r2SCAN run on Ba2Pt8P [Amm2] finished: ħω_p = 3.14 eV, rms Fermi velocity ⟨v_F²⟩^(1/2) = 4.44 ×10⁵ m/s, product of resistivity and mean free path = 23.2 ×10⁻¹⁶ Ω m², ħω_p,min = 2.32 eV, ħω_p (max) = 4.07 eV, resistivity–mean free path product along the best axis = 14.2 ×10⁻¹⁶ Ω m²
r2SCAN run on Ti₃NTe [Cmcm] finished: ħω_p = 2.63 eV, rms Fermi velocity ⟨v_F²⟩^(1/2) = 2.27 ×10⁵ m/s, product of resistivity and mean free path = 17.6 ×10⁻¹⁶ Ω m², ħω_p,min = 1.72 eV, ħω_p (max) = 3.08 eV, resistivity–mean free path product along the best axis = 12.7 ×10⁻¹⁶ Ω m²
r2SCAN run on Ti5Fe4Ag [P4/mmm] finished: ħω_p = 3.02 eV, rms Fermi velocity ⟨v_F²⟩^(1/2) = 3.06 ×10⁵ m/s, product of resistivity and mean free path = 18.6 ×10⁻¹⁶ Ω m², ħω_p,min = 0.66 eV, ħω_p (max) = 3.67 eV, resistivity–mean free path product along the best axis = 12.7 ×10⁻¹⁶ Ω m²
r2SCAN+U+rVV10 run on CuPt2F12 [P-1] finished: ħω_p = 0.61 eV, rms Fermi velocity ⟨v_F²⟩^(1/2) = 0.62 ×10⁵ m/s, product of resistivity and mean free path = 88.7 ×10⁻¹⁶ Ω m², ħω_p,min = 0.47 eV, ħω_p (max) = 0.73 eV, resistivity–mean free path product along the best axis = 64.4 ×10⁻¹⁶ Ω m²
r2SCAN run on NiV2Se4 [C2/m] finished: ħω_p = 0.23 eV, rms Fermi velocity ⟨v_F²⟩^(1/2) = 0.90 ×10⁵ m/s, product of resistivity and mean free path = 887 ×10⁻¹⁶ Ω m², ħω_p,min = 0.20 eV, ħω_p (max) = 0.27 eV, resistivity–mean free path product along the best axis = 682 ×10⁻¹⁶ Ω m²
r2SCAN run on Ir₅Ru₂Fe₂ [C2/m] finished: ħω_p = 3.66 eV, rms Fermi velocity ⟨v_F²⟩^(1/2) = 3.01 ×10⁵ m/s, product of resistivity and mean free path = 12.1 ×10⁻¹⁶ Ω m², ħω_p,min = 3.12 eV, ħω_p (max) = 4.08 eV, resistivity–mean free path product along the best axis = 9.73 ×10⁻¹⁶ Ω m²
r2SCAN+rVV10 run on La₄AsTeSe₂ [P2/m] finished: ħω_p = 3.47 eV, rms Fermi velocity ⟨v_F²⟩^(1/2) = 5.48 ×10⁵ m/s, product of resistivity and mean free path = 23.5 ×10⁻¹⁶ Ω m², ħω_p,min = 3.05 eV, ħω_p (max) = 3.70 eV, resistivity–mean free path product along the best axis = 21.3 ×10⁻¹⁶ Ω m²
r2SCAN+rVV10 run on Ba₂GeSbAs [P2₁/m] finished: ħω_p = 0.99 eV, rms Fermi velocity ⟨v_F²⟩^(1/2) = 3.53 ×10⁵ m/s, product of resistivity and mean free path = 183 ×10⁻¹⁶ Ω m², ħω_p,min = 0.65 eV, ħω_p (max) = 1.40 eV, resistivity–mean free path product along the best axis = 102 ×10⁻¹⁶ Ω m²
r2SCAN run on Y6As3P2Te [C2/m] finished: ħω_p = 3.17 eV, rms Fermi velocity ⟨v_F²⟩^(1/2) = 7.51 ×10⁵ m/s, product of resistivity and mean free path = 38.0 ×10⁻¹⁶ Ω m², ħω_p,min = 2.73 eV, ħω_p (max) = 3.51 eV, resistivity–mean free path product along the best axis = 32.2 ×10⁻¹⁶ Ω m²
r2SCAN run on RuV₂Nb [Fm3̄m] finished: ħω_p = 6.06 eV, rms Fermi velocity ⟨v_F²⟩^(1/2) = 6.27 ×10⁵ m/s, product of resistivity and mean free path = 8.87 ×10⁻¹⁶ Ω m²
r2SCAN run on CoAu2Zn5 [I4/mmm] finished: ħω_p = 5.36 eV, rms Fermi velocity ⟨v_F²⟩^(1/2) = 8.18 ×10⁵ m/s, product of resistivity and mean free path = 15.3 ×10⁻¹⁶ Ω m², ħω_p,min = 4.30 eV, ħω_p (max) = 5.82 eV, resistivity–mean free path product along the best axis = 13.3 ×10⁻¹⁶ Ω m²
r2SCAN run on Zn₂Zr₃Sc₂ [R3m] finished: ħω_p = 1.39 eV, rms Fermi velocity ⟨v_F²⟩^(1/2) = 2.37 ×10⁵ m/s, product of resistivity and mean free path = 64.8 ×10⁻¹⁶ Ω m², ħω_p,min = 1.05 eV, ħω_p (max) = 1.53 eV, resistivity–mean free path product along the best axis = 56.5 ×10⁻¹⁶ Ω m²
r2SCAN run on VZrAs [I4/mmm] finished: ħω_p = 3.46 eV, rms Fermi velocity ⟨v_F²⟩^(1/2) = 3.79 ×10⁵ m/s, product of resistivity and mean free path = 17.1 ×10⁻¹⁶ Ω m², ħω_p,min = 3.04 eV, ħω_p (max) = 3.65 eV, resistivity–mean free path product along the best axis = 15.3 ×10⁻¹⁶ Ω m²
r2SCAN run on TiSiAs [P4/nmm] finished: ħω_p = 4.55 eV, rms Fermi velocity ⟨v_F²⟩^(1/2) = 5.92 ×10⁵ m/s, product of resistivity and mean free path = 14.8 ×10⁻¹⁶ Ω m², ħω_p,min = 2.44 eV, ħω_p (max) = 5.30 eV, resistivity–mean free path product along the best axis = 11.1 ×10⁻¹⁶ Ω m²
r2SCAN run on Rh2Pt5 [C2/m] finished: ħω_p = 6.54 eV, rms Fermi velocity ⟨v_F²⟩^(1/2) = 4.49 ×10⁵ m/s, product of resistivity and mean free path = 6.07 ×10⁻¹⁶ Ω m², ħω_p,min = 6.14 eV, ħω_p (max) = 6.81 eV, resistivity–mean free path product along the best axis = 5.61 ×10⁻¹⁶ Ω m²
r2SCAN run on Rh2Pt6Cu [C2/m] finished: ħω_p = 4.59 eV, rms Fermi velocity ⟨v_F²⟩^(1/2) = 3.21 ×10⁵ m/s, product of resistivity and mean free path = 8.81 ×10⁻¹⁶ Ω m², ħω_p,min = 4.00 eV, ħω_p (max) = 5.09 eV, resistivity–mean free path product along the best axis = 7.69 ×10⁻¹⁶ Ω m²
r2SCAN run on RuTiHf [Amm2] finished: ħω_p = 3.67 eV, rms Fermi velocity ⟨v_F²⟩^(1/2) = 3.52 ×10⁵ m/s, product of resistivity and mean free path = 14.0 ×10⁻¹⁶ Ω m², ħω_p,min = 3.24 eV, ħω_p (max) = 4.12 eV, resistivity–mean free path product along the best axis = 10.7 ×10⁻¹⁶ Ω m²
r2SCAN run on Zn₄VTi₅ [P4/mmm] finished: ħω_p = 1.48 eV, rms Fermi velocity ⟨v_F²⟩^(1/2) = 1.84 ×10⁵ m/s, product of resistivity and mean free path = 45.7 ×10⁻¹⁶ Ω m², ħω_p,min = 1.07 eV, ħω_p (max) = 1.65 eV, resistivity–mean free path product along the best axis = 37.3 ×10⁻¹⁶ Ω m²
r2SCAN run on Pt₂P [Cmc2₁] finished: ħω_p = 3.05 eV, rms Fermi velocity ⟨v_F²⟩^(1/2) = 4.68 ×10⁵ m/s, product of resistivity and mean free path = 26.7 ×10⁻¹⁶ Ω m², ħω_p,min = 2.42 eV, ħω_p (max) = 3.79 eV, resistivity–mean free path product along the best axis = 18.1 ×10⁻¹⁶ Ω m²
r2SCAN+rVV10 run on ZrTe [P4/nmm] finished: ħω_p = 2.34 eV, rms Fermi velocity ⟨v_F²⟩^(1/2) = 4.02 ×10⁵ m/s, product of resistivity and mean free path = 38.6 ×10⁻¹⁶ Ω m², ħω_p,min = 1.52 eV, ħω_p (max) = 2.66 eV, resistivity–mean free path product along the best axis = 30.0 ×10⁻¹⁶ Ω m²
r2SCAN run on AlZnYLa [F4̄3m] finished: ħω_p = 3.20 eV, rms Fermi velocity ⟨v_F²⟩^(1/2) = 3.81 ×10⁵ m/s, product of resistivity and mean free path = 19.9 ×10⁻¹⁶ Ω m²
r2SCAN+rVV10 run on ZnBiBa₂S₅ [Cmc2₁] finished: ħω_p = 1.41 eV, rms Fermi velocity ⟨v_F²⟩^(1/2) = 1.86 ×10⁵ m/s, product of resistivity and mean free path = 48.7 ×10⁻¹⁶ Ω m², ħω_p,min = 1.10 eV, ħω_p (max) = 1.57 eV, resistivity–mean free path product along the best axis = 41.1 ×10⁻¹⁶ Ω m²
r2SCAN run on Y2Rh2Sb [Immm] finished: ħω_p = 3.60 eV, rms Fermi velocity ⟨v_F²⟩^(1/2) = 5.20 ×10⁵ m/s, product of resistivity and mean free path = 20.8 ×10⁻¹⁶ Ω m², ħω_p,min = 2.42 eV, ħω_p (max) = 5.14 eV, resistivity–mean free path product along the best axis = 11.2 ×10⁻¹⁶ Ω m²
r2SCAN run on IrNi₁₄Mn [Amm2] finished: ħω_p = 4.29 eV, rms Fermi velocity ⟨v_F²⟩^(1/2) = 2.70 ×10⁵ m/s, product of resistivity and mean free path = 9.41 ×10⁻¹⁶ Ω m², ħω_p,min = 3.87 eV, ħω_p (max) = 4.52 eV, resistivity–mean free path product along the best axis = 8.30 ×10⁻¹⁶ Ω m²